{"compound": "ZnPd7Sb2As2", "space_group": "C2/m", "system": "substitutional Al impurity at the Zn site, 1-in-4 replacement", "method": "BEEF-vdW", "remark": "doubtful: it includes the strain energy of another functional's geometry", "ΔE_sub [eV]": -1.2}
{"compound": "Sc3Te4", "space_group": "Pbam", "system": "substitutional S impurity at the Te site (4-fold site), 1-in-16 replacement", "method": "r2SCAN+SOC", "remark": "doubtful: it includes the strain energy of another functional's geometry", "ΔE_sub [eV]": -1.0}
{"compound": "CdSr2O3", "space_group": "Imm2", "system": "substitutional Hg impurity at the Cd site, 1-in-5 replacement", "method": "optB88-vdW", "remark": "doubtful: it includes the strain energy of another functional's geometry", "ΔE_sub [eV]": 0.9}
{"compound": "HfLaBa2O6", "space_group": "C2/m", "system": "substitutional Nb impurity at the Hf site, 1-in-4 replacement", "method": "optB88-vdW", "remark": "doubtful: it includes the strain energy of another functional's geometry", "ΔE_sub [eV]": 0.2}
{"compound": "wurtz-kesterite SnCoLi2S4", "system": "substitutional Fe impurity at the Co site, 1-in-4 replacement", "method": "GGA-PBEsol", "ΔE_sub [eV]": -0.2}
{"compound": "Ba2Se3", "space_group": "Cmc2_1", "system": "substitutional Ca impurity at the Ba site, 1-in-12 replacement", "method": "MACE-MPA-0 (machine-learned potential)", "ΔE_sub [eV]": 0.5}
{"compound": "Ba2TiSnO6", "space_group": "Amm2", "system": "La substituting for Ba, 1 in 6", "method": "HSE", "remark": "doubtful: it includes the strain energy of another functional's geometry", "ΔE_sub [eV]": -0.3}
{"compound": "Co2MgP2", "space_group": "I4/mmm", "system": "substitutional In impurity at the Mg site, 1-in-5 replacement", "method": "PET-OMat-S (machine-learned potential)", "ΔE_sub [eV]": 1.7}
{"compound": "NaH4O2I", "space_group": "P-1", "system": "Cl substituting for I, 1 in 6", "method": "HSE", "ΔE_sub [eV]": -0.6}
{"compound": "γ-molybdenum monocarbide", "system": "substitutional Si impurity at the C site, 1-in-18 replacement", "method": "r²SCAN", "ΔE_sub [eV]": 2.8}
{"compound": "mitrofanovite Pt3Te4", "space_group": "R-3m", "system": "substitutional Ti impurity at the Pt site (next to 6 Te), 1-in-12 replacement", "method": "GGA-PBEsol", "ΔE_sub [eV]": 0.2}
{"compound": "MoNbS3Se", "space_group": "Cm", "system": "substitutional Bi impurity at the Se site (next to 3 Mo), 1-in-6 replacement", "method": "DFT-LDA", "remark": "doubtful: it includes the strain energy of another functional's geometry", "ΔE_sub [eV]": 1.8}
{"compound": "SC16 gallium(III) arsenide", "system": "substitutional Sb impurity at the Ga site, 1-in-32 replacement", "method": "optB88-vdW", "remark": "doubtful: it includes the strain energy of another functional's geometry", "ΔE_sub [eV]": 1.1}
{"compound": "InCdCsP2", "space_group": "C2/m", "system": "substitutional Se impurity at the P site (3-fold site), 1-in-12 replacement", "method": "GGA-PBEsol", "remark": "doubtful", "ΔE_sub [eV]": -0.8}
{"compound": "Sn5Ge7", "space_group": "P3", "system": "B substituting for Ge (next to 4 Sn), 1 in 21", "method": "DFT-LDA", "remark": "doubtful: it includes the strain energy of another functional's geometry", "ΔE_sub [eV]": 0.8}
{"compound": "Mg5PdAl", "space_group": "P4/mmm", "system": "Sn substituting for Mg (14-fold site), 1 in 20", "method": "r2SCAN+rVV10", "ΔE_sub [eV]": 0.1}